1. α-Al2O3 in R-3c, C on O's site next to N on O's site, charge -1, C1 symmetry: DFT-r2SCAN C–N bond length at the defect 1.858 Å, average distance between the defect N atom and 2 neighboring Al atoms 1.849 Å, total spin magnetic moment 0 μ_B
2. β-Si₃N₄, interstitial C atom (Cᵢ), q = 0, point group Cs: PBEsol at r2SCAN's lattice C–N bond length at the defect 1.393 Å